InGaZnO4 in non-crystalline form, reaction In-O + HF → In-F + H-O of one molecule with one In-O bond, one representative 2.13 Å bond, the attacked indium having 6 O neighbours and the leaving O having 1 Ga and 2 In neighbours at 98° and 136° from the bond, in the reacted configuration | r²SCAN+rVV10 (remark: a learned potential made the glass; other bonds change too; the molecule falls apart with no barrier; the attacked bond doesn't fully break) | separation between the In under attack and the departing O: 2.44 Å | interatomic distance from the attacked In center to the F of the reacting molecule: 2.11 Å | distance between the F of the molecule and the transferred H: 3.38 Å | distance of the transferred hydrogen atom from the leaving oxygen atom: 1.00 Å